DFT results

adsorbed cyclo[C(CHCH<sub>2</sub>)CHCHCHCH] on the Al-terminated NiAl(100) surface | rev-vdW-DF2 | shortest bond from adsorbate C to surface Al 2.09 Å | longest C-C bond length within the adsorbate 1.51 Å
Zr(cyclo[C(CH3)CHCCHCH])(CH3O)(MeCp)(CH3) adsorbed on Al-terminated D023-ZrAl3(110) | rev-vdW-DF2 | shortest bond from adsorbate C to surface Al 1.99 Å | shortest bond from adsorbate O to surface Al 1.90 Å | longest Zr-C bond length within the adsorbate 2.58 Å | longest C-C bond length within the adsorbate 1.50 Å | Zr-O bond length within the adsorbate 2.19 Å | C-O bond length within the adsorbate 1.45 Å
CH<sub>3</sub> adsorbed on the mixed aluminum/rhodium-terminated (110) face of RhAl already carrying 15.8 aluminum adatoms per square nanometer, surface cell area 1.01 nm² | rev-vdW-DF2 (remark: the surface itself rearranges) | shortest bond from adsorbate C to surface Al 1.98 Å | C-H bond length within the adsorbate 1.10 Å